Computed values

When a (001)-oriented surface of IrBaSi in P4/nmm (outermost layer Ba, subsurface Si) is calculated with r2SCAN+rVV10, the outer atoms move out from slab middle (Ba) is -0.08 Å.

We ran r²SCAN on a (103)-oriented surface of Rh2YbGe2 in I4/mmm (outermost layer Rh, subsurface Ge) and found that its outer atoms move out from slab middle (Rh) is -0.27 Å.

When the (001) surface of Nb5MoSn2 in P-4m2 (ending in half a plane of Nb over Nb2Sn) is calculated with r²SCAN, the outer atoms move out from slab middle (Nb) is -0.27 Å.

When a (010)-oriented surface of CrY4OS6 in Pmn21 (outermost layer 2 S, subsurface Y and YO) is calculated with r²SCAN, the outer atoms move out from slab middle (S) is -0.05 Å.